DFT results

Calculations on Bi on Si's site next to Zn on Si's site in diamond cubic Si (space group Fd-3m) (charge 0, spin 1/2, about Cs symmetry, nucleus: Si with 4 Si at 2.35 to 2.36 Å, 6.05 Å from the atom with the most spin, mean of 2 alike) with r2SCAN on HSE06 geometries (remark: probably depends on the cell's size) yield a net spin on the atom (in its Voronoi cell) of 0.025 electrons.
Calculations on Mn on the Zr site (MnZr) in monoclinic ZrO₂ (charge +1, spin 2, about C1 symmetry, nucleus: Zr with 7 O at 2.04 to 2.28 Å, 3.14 Å from the atom with the most spin) with PBEsol on HSE06 geometries yield a net spin on the atom (in its Voronoi cell) of 0.002 electrons.
With DD-PBE0 on HSE06 geometries, we obtain for a N–Zn defect pair (NO–ZnSn) in rutile SnO₂ (space group P4₂/mnm, tetragonal) (charge +2, spin 1/2, about C1 symmetry, nucleus: Sn with 6 O at 2.02 to 2.14 Å, 3.18 Å from the atom with the most spin) a net spin on the atom (in its Voronoi cell) of 0.000 electrons.
With HSE06 hybrid DFT, we obtain for a N–Y defect pair (NO–YHf) in hafnon (HfSiO₄) (charge 0, spin 1, about Cs symmetry, nucleus: Si with 3 O at 1.58 to 1.60 Å and 1 N at 1.77 Å, 1.77 Å from the atom with the most spin) a net spin on the atom (in its Voronoi cell) of 0.001 electrons, a net s spin on the atom (in its PAW sphere) of -0.006 electrons, a net p spin on the atom (in its PAW sphere) of -0.015 electrons and a net d spin on the atom (in its PAW sphere) of 0.004 electrons.
With HSE06 hybrid DFT, we obtain for Y on Hf's site next to Zr on Hf's site in monoclinic HfO2 (space group P21/c) (charge 0, spin 1/2, about C1 symmetry, nucleus: Hf with 7 O at 2.04 to 2.21 Å, 2.14 Å from the atom with the most spin) a net spin on the atom (in its Voronoi cell) of -0.014 electrons, a net s spin on the atom (in its PAW sphere) of -0.001 electrons, a net p spin on the atom (in its PAW sphere) of -0.001 electrons and a net d spin on the atom (in its PAW sphere) of -0.014 electrons.
With DD-PBE0 on HSE06 geometries, we obtain for a La–W defect pair (LaZr–WHf) in ZrHfO₄ (space group Pc, monoclinic) (polar orthorhombic phase, Hf and Zr in alternate (001) planes, charge -1, spin 1, about C1 symmetry, nucleus: La with 8 O at 2.24 to 2.90 Å, part of the defect, 3.76 Å from the atom with the most spin) a net spin on the atom (in its Voronoi cell) of 0.006 electrons.
Calculations on Tc on Al's site in wurtzite AlN (space group P63mc) (charge -1, spin 5/2, about C3v symmetry, nucleus: Tc with 4 N at 2.14 to 2.15 Å, part of the defect and with the most spin) with HSE06 hybrid DFT yield a net spin on the atom (in its Voronoi cell) of 3.782 electrons, a net s spin on the atom (in its PAW sphere) of 0.016 electrons, a net p spin on the atom (in its PAW sphere) of 0.063 electrons, a net d spin on the atom (in its PAW sphere) of 3.163 electrons and a net f spin on the atom (in its PAW sphere) of 0.001 electrons.
Calculations on S on C's site next to S on C's site in C (space group Fd-3m) (charge -1, spin 1/2, about Cs symmetry, nucleus: C with 2 C at 1.48 Å and 2 S at 1.66 to 1.92 Å, 1.66 Å from the atom with the most spin, mean of 2 alike) with r2SCAN on HSE06 geometries yield a net spin on the atom (in its Voronoi cell) of 0.095 electrons.